| Compound | Space group | Case | Theory | Remark | Average displacement of first-nearest-neighbor atoms away from the defect site [angstrom] | Largest displacement of a host atom [angstrom] |
|---|---|---|---|---|---|---|
| HfMoN2 | P-6m2 | neutral N vacancy (next to 3 Hf and 3 Mo), 32-atom cell | r2SCAN | - | -0.118 | 0.200 |
| cubic InAgMg₃ | Pm3̄m | neutral Ag-on-In antisite (Ag_In), calculated in a cell of 30 atoms | r2SCAN | - | -0.060 | 0.139 |
| tetragonal Pd₉Cr₂Sc | P4/mmm | neutral Pd-on-Sc antisite (Pd_Sc), calculated in a cell of 48 atoms | r2SCAN | not the ground state | -0.009 | 0.033 |
| tetragonal Al₄CuRh₅ | P4/mmm | neutral Cu-on-Rh antisite (Cu_Rh) (next to 4 Al and 4 Cu), calculated in a cell of 40 atoms | r2SCAN | - | -0.013 | 0.068 |
| BaSrGeO4 | P21/m | neutral O vacancy (site 3 of 3), 28-atom cell | HSE06 | - | -0.266 | 0.335 |
| trigonal ordered GaP₀.₆₂₅As₀.₃₇₅ | P3m1 | neutral Ga vacancy defect (Vac_Ga) (site 2 of 8), calculated in a cell of 48 atoms | r2SCAN | - | -0.110 | 0.136 |
| monoclinic Ta₂TiMgO₈ | C2 | neutral Ta vacancy defect (Vac_Ta) (6-fold site), calculated in a cell of 24 atoms | r2SCAN | - | 0.341 | 0.590 |
| GaAl6P4As3 | R3m | neutral As vacancy (site 1 of 3), 42-atom cell | r2SCAN | - | -0.269 | 0.349 |
| cubic Zn₄MoZr | F4̄3m | neutral Zr-on-Zn antisite (Zr_Zn), calculated in a cell of 24 atoms | r2SCAN | - | 0.105 | 0.126 |
| tetragonal Ti₃ScAs₂ | I4mm | neutral As-on-Ti antisite (As_Ti) (5-fold site), calculated in a cell of 30 atoms | r2SCAN | - | 0.123 | 0.133 |
| orthorhombic ordered W₀.₅Mo₀.₅Se₁.₅Te₀.₅ | Pmm2 | neutral W-on-Mo antisite (W_Mo) (site 1 of 2), calculated in a cell of 24 atoms | r2SCAN+rVV10 | - | -0.002 | 0.008 |
| cubic OsBa₂H₆ | Fm3̄m | neutral H vacancy defect (Vac_H), calculated in a cell of 36 atoms | r2SCAN | - | 0.021 | 0.021 |
| tetragonal GaIrZr₄ | I422 | neutral Ir vacancy defect (Vac_Ir), calculated in a cell of 24 atoms | r2SCAN | - | 0.012 | 0.044 |
| rhombohedral Zn₄CdMgS₆ | R3 | neutral Cd vacancy defect (Vac_Cd), calculated in a cell of 48 atoms | r2SCAN | - | -0.147 | 0.163 |
| tetragonal Ga₃Pt₄ScLa₂ | P4̄m2 | neutral Ga-on-Pt antisite (Ga_Pt) (site 2 of 3), calculated in a cell of 30 atoms | r2SCAN | - | 0.009 | 0.048 |
| Ba3Ir4Ge16 | Fmmm | neutral Ge vacancy (site 4 of 4), 46-atom cell | r2SCAN | - | 0.035 | 0.119 |